First-principles data

When a Sn substitutional on Ga (site 2 of 2) in rhombohedral ordered Ga<sub>0.5</sub>Al<sub>0.5</sub>As [No. 160] (25% Sn) is calculated with GGA-PBEsol, the calculated widest gap near the Fermi level is 0.237 eV and the calculated gap between filled and empty levels is 0.000 eV. We ran rev-vdW-DF2 on BN [P3m1] (under +1% of biaxial strain in the (0001) plane) and found that its lattice constant a is 2.536 Å and its lattice constant c is 6.479 Å. We ran HSE06@PBE on a two-dimensional crystal of ordered In<sub>0.5</sub>Ga<sub>0.5</sub>Se and found that its calculated widest gap near the Fermi level is 2.273 eV and its calculated gap between filled and empty levels is 2.273 eV. When bulk KI (rock salt, Fm-3m) is measured, the band gap is 6.34 eV (mostly low-temperature values). We ran SCAN on a (001)-oriented surface of NaCl-type KI (17.5 Å film) and found that its calculated band gap is 4.7 eV. When orthorhombic ScMn<sub>2</sub>S<sub>3</sub> [No. 71] is calculated with DFT-LDA (remark: doubtful: it includes the strain energy of another functional's geometry), the formation energy is -1.1 eV per atom. When a (001)-oriented surface of monoclinic W<sub>3</sub>Ge<sub>2</sub>Si<sub>4</sub> [No. 12] (13.7 Å film) is calculated with SevenNet-l3i5 (machine-learned potential), the surface energy is 1.5 J/m². We ran SevenNet-l3i5+D3(BJ) (machine-learned potential) on a neutral P vacancy (site 2 of 5) in monoclinic ordered Ga<sub>0.2</sub>Al<sub>0.8</sub>P [No. 8] (30-atom cell, from the pure elements) and found that its formation energy is 3.3 eV. We ran r²SCAN on Bi2AlRuO6 [R-3] (remark: doubtful: it includes the strain energy of another functional's geometry) and found that its formation energy is -1.7 eV per atom. When the (100) surface of In4AlAs5 [I-4m2] (4.3 Å film) is calculated with r²SCAN, the electron affinity is 3.5 eV. We ran PBE+D3(BJ) on monoclinic TiSn<sub>2</sub>S<sub>4</sub>Se<sub>2</sub> [No. 8] and found that its lattice constant a is 13.11 Å, its lattice constant b is 3.637 Å, its lattice constant c is 8.687 Å, its density is 4.730 g/cm³, its mean distance to the nearest neighbour is 2.520 Å and its β of the conventional cell is 104.3 °. When a neutral Ti vacancy (site 1 of 2) in Hf2Ti4C3N3 [C2] (36-atom cell) is calculated with r²SCAN, the mean outward shift of the defect site's first shell of neighbours is 0.114 Å and the largest shift of a host atom is 0.159 Å. We ran MACE-MPA-0+D3(BJ) (machine-learned potential) on a neutral O vacancy (site 2 of 4) in monoclinic TaNbO<sub>5</sub> [No. 8] (28-atom cell, from the pure elements) (remark: doubtful: it relaxed to a cell whose proportions differ from the given one's by over 8%) and found that its formation energy is 5.5 eV.